DFT results

Formula & Space group & Theory & Calculated E$_g$ [eV] \\
\hline
Hf$_2$CuGe$_3$Te & P4/nmm, No. 129 & r2SCAN+rVV10 & 0.0 \\
SrIrAl & P4/nmm, No. 129 & HSE06 & 0.0 \\